Computed values

- intermediate of the gas-phase ligand exchange TiBr4 + Al(N(CH3)2)3 → Ti(N(CH3)2)Br3 + Al(N(CH3)2)2Br, singlet, with both the old and the new bonds: ωB97X-D3(BJ) Al-Br distance (bond that the reaction forms) 2.38 Å, Al-Br Mayer bond order (bond that the reaction forms) 0.68